According to GFN1-xTB (tight binding), InGaAlP3 (Cm) (+0.75% biaxial strain in the (100) plane) has a strain energy of 1.069 meV per atom and an average in-plane stress (tensile positive) of 0.997 GPa. At the PBE level, ordered SrHf0.5Ti0.5O3 (Amm2, no. 38) (-1.5% (100) biaxial strain) shows a strain energy of 4.809 meV per atom and an average in-plane stress (tensile positive) of -3.980 GPa. At the PBEsol level, Pb8PdZn (C222, no. 21) (+1.6% (010) biaxial strain) shows a strain energy of 2.517 meV per atom and an average in-plane stress (tensile positive) of 0.808 GPa. According to PET-MAD-S 1.6 (machine-learned potential), VW2Ge3Si3 (Cm) (-4.5% biaxial strain in the (001) plane) has a strain energy of 86.51 meV per atom and an average in-plane stress (tensile positive) of -24.24 GPa. According to PBE, Nb2O5 (Pbam) (+1.5% biaxial strain in the (001) plane, other dimensions held) has a strain energy of 1.958 meV per atom and an average in-plane stress (tensile positive) of 1.227 GPa. At the SevenNet-l3i5 (machine-learned potential) level, O4PtRu (Cmmm, no. 65) (under uniaxial strain of +1.5% in the [010] direction, other dimensions fixed) shows a strain energy of 2.992 meV per atom and a σ (uniaxial, tension positive) of 5.620 GPa. According to GFN1-xTB (tight binding), wurtzite Si0.5Ge0.5 (under uniaxial strain of +1.2% in the [11-20] direction) has a strain energy of 1.095 meV per atom and a σ (uniaxial, tension positive) of 1.249 GPa. According to PET-OMAD-S+D3(BJ) (machine-learned potential), ordered Mg0.25Zn0.75O (P3m1, no. 156) (-2.4% (0001) biaxial strain) has a strain energy of 9.075 meV per atom and an average in-plane stress (tensile positive) of -5.195 GPa. According to PET-MAD-S 1.6+D3(BJ) (machine-learned potential), ordered Ta0.75Nb0.25As0.75P0.25 (C2, no. 5) (under biaxial strain of +2.4% in the (001) plane, other dimensions fixed) has a strain energy of 23.28 meV per atom and an average in-plane stress (tensile positive) of 8.802 GPa. At the PBE level, InGa3As2Sb2 (Cmm2) (+2% biaxial strain in the (001) plane, other dimensions held) shows a strain energy of 6.878 meV per atom and an average in-plane stress (tensile positive) of 1.945 GPa. At the GFN1-xTB (tight binding) level, N4NbTi2V (Pmmm, no. 47) (-1% (001) biaxial strain) shows a strain energy of 2.486 meV per atom and an average in-plane stress (tensile positive) of -4.626 GPa. At the SevenNet-0 (machine-learned potential) level, ordered Sc0.5In0.5N (R-3m, no. 166) (under uniaxial strain of -1.5% in the [0001] direction) shows a strain energy of 2.043 meV per atom and a σ (uniaxial, tension positive) of -3.539 GPa. According to PET-OMAD-S+D3(BJ) (machine-learned potential), YSc2Ga2N5 (Imm2) (+1.6% uniaxial strain along [001]) has a strain energy of 2.788 meV per atom and a σ (uniaxial, tension positive) of 4.974 GPa. According to PBEsol, SnSiS2Se2 (C2) (+1.5% biaxial strain in the (001) plane) has a strain energy of 1.321 meV per atom and an average in-plane stress (tensile positive) of 0.530 GPa. According to PET-OMAD-S (machine-learned potential), CHfNTi (R3m, no. 160) (shear strain of +1.5% between the [1-100] and [0001] directions) has a strain energy of 1.490 meV per atom and a shear stress τ of 2.939 GPa. According to MACE-MPA-0+D3(BJ) (machine-learned potential), 2H-S2Sn (+1% (0001) biaxial strain) has a strain energy of 2.436 meV per atom and an average in-plane stress (tensile positive) of 1.722 GPa.